With MACE-MPA-0 (machine-learned potential), we obtain for rhombohedral Ti2Co3Ir3 (R-3m, No. 166) a heat of formation of -0.46 eV atom⁻¹.

Calculations on orthorhombic Ta5B2Si (Fmmm, No. 69) with r2SCAN meta-GGA yield a lattice parameter a of 8.787 angstrom, a length of lattice vector b of 8.791 angstrom and a cell length c of 11.55 angstrom.